DFT results

Formula, Space group, System, Functional, Remark, Isotropic ¹⁷⁷Hf hyperfine coupling a [MHz], Axial ¹⁷⁷Hf hyperfine coupling b (A∥ = a + 2b) [MHz]
monoclinic HfO2, "P21/c, no. 14", "Ta_Hf-Zr_Hf associate, charge 0, spin 1/2, about C1 symmetry, nucleus: Hf with 7 O at 2.04 to 2.25 Å, 3.44 Å from the atom with the most spin", DFT-HSE06, hardly checked against measurements for such a metal; the isotropic part lacks core polarization, 6.91, 0.25